Compound	Space group	System	Theory	Remark	Result
monoclinic FeKSSe	No. 3	neutral Fe-site vacancy (V_Fe) (site 2 of 2), 48-atom supercell, referenced to the pure elements	hybrid DFT (HSE06)	doubtful: it includes the strain energy of another functional's geometry	formation energy 3.6 eV
PdAg2F4	-	film, in (010) orientation,, about 9 Å thick, orientation given in the ordered crystal's axes, with bromine in place of the outermost fluorine	HSEsol	-	theoretical smallest direct gap 2.659 eV
tetragonal SnPt2LaP	No. 129	(1 1 0) face, 4.5 Å thick film	DFT (r2SCAN)	-	work function 4.1 eV
tetragonal Ga2Co5Fe	No. 139	neutral Fe-site vacancy (V_Fe), 32-atom supercell, referenced to the pure elements	DFT (PBEsol)	-	formation energy 1.9 eV
monoclinic ZrCl2I2	No. 13	neutral I-site vacancy (V_I), supercell of 30 atoms	N12	-	net spin moment of the cell 1 μB; largest spin moment on one atom 0.360 μB
triclinic iron tetranitride	No. 2	(1 1 0) face, 3.6 Å thick film	DFT (PBEsol)	-	density of states within about 0.2 eV of the Fermi level 0.193 states/eV per atom; spin polarisation near the Fermi level -99.47 %; largest spin moment on one atom 2.029 μB
tetragonal CoLaBC	No. 129	(0 0 1) face, 7.7 Å thick film	HISS	doubtful	work function 2.0 eV
orthorhombic PtMo12Ge3	No. 47	As-for-Ge substitution (As_Ge) (site 2 of 2), 1 in every 6 substituted	r²SCAN+SOC	doubtful: it includes the strain energy of another functional's geometry	substitution energy 0.4 eV